Simulation summary

formula, space group, case, functional, WF [eV]
Sc-Pd-Cu compound ScPd₂Cu, I4/mmm, "(100) slab, slab thickness = 8.0 Å", PBEsol, 4.07